First-principles data

At the r2SCAN level, Tl2Pb2S3 (C2/m) shows an average bond length from Pb to its 5 closest atoms of 2.924 angstrom.